Computed values

HSE06 predicts that ordered MgGa0.5Al0.5InO4 (space group No. 8) has a median photon energy hν for optical transitions of 11.82 eV and a mixing enthalpy with respect to R3m Mg$_2$GaAl$_3$O$_8$ and R3m Mg$_2$GaIn$_3$O$_8$ of 42.55 meV atom⁻¹.
N12 predicts that ScInW$_2$O$_8$ (space group P$\bar{3}$m1, no. 164) has a median photon energy hν for optical transitions of 6.684 eV.
HSE06 gives Ca$_6$Sn$_2$NF (space group Fm$\bar{3}$m, no. 225) a median photon energy hν for optical transitions of 2.986 eV.
PBE0 predicts that Th$_2$Tl$_2$Au$_2$Se$_5$S (space group Amm2, no. 38) has a median photon energy hν for optical transitions of 5.683 eV.